First-principles data

| compound | symmetry | case | method | result |
|---|---|---|---|---|
| CoNiSi4 | P4/mmm | +2% uniaxial strain along [001], other dimensions held | GFN1-xTB (tight binding) | energy difference ΔE with respect to the unstrained lattice 2.667 meV per atom; uniaxial tensile stress (negative in compression) 2.537 GPa |
| rhombohedral Al2 As1 P1 | R3m, rhombohedral | +1.5% strain along the [11-20] axis, no transverse cell relaxation | GFN1-xTB (tight binding) | energy difference ΔE with respect to the unstrained lattice 1.766 meV per atom; uniaxial tensile stress (negative in compression) 1.725 GPa |
| TaTiN2 | P-6 | +1.5% biaxial strain in the (0001) plane, other dimensions held | MACE-MPA-0 (machine-learned potential) | energy difference ΔE with respect to the unstrained lattice 8.843 meV per atom; mean in-plane normal stress in the tension-positive convention 8.328 GPa |
| hexagonal Ag1 Co4 Rh1 | P-6, hexagonal | biaxial ε∥ = +1.5%, (10-10) plane | MACE-MPA-0 (machine-learned potential) | energy difference ΔE with respect to the unstrained lattice 4.535 meV per atom; mean in-plane normal stress in the tension-positive convention 3.719 GPa |